First-principles data

MACE-MPA-0 (machine-learned potential) run on Hf3ZnO (Cmcm, No. 63) finished: elastic Debye temperature = 299.9 K
B3PW91 run on Cd3Zn2Se4Te (R3m, No. 160) finished: calculated widest gap near the Fermi level = 1.036 eV, calculated gap between filled and empty levels = 1.036 eV
vdW-DF3-opt1 run on Zr6FeSn2 (P-62m, No. 189) finished: density of states within about 0.4 eV of the Fermi level = 1.061 states/eV per atom
HSE run on YCoAl2, film with its surfaces parallel to the (001) planes, about 14 Å thick, with Si for the outermost Al finished: calculated band gap = 0.0 eV